DFT results

## orthorhombic Au₂Ca₂Ba (space group #36), neutral Ca-on-Ba antisite (Ca_Ba), 30-atom cell, chemical potentials of the pure elements
r2SCAN results
defect formation energy: 0.2 eV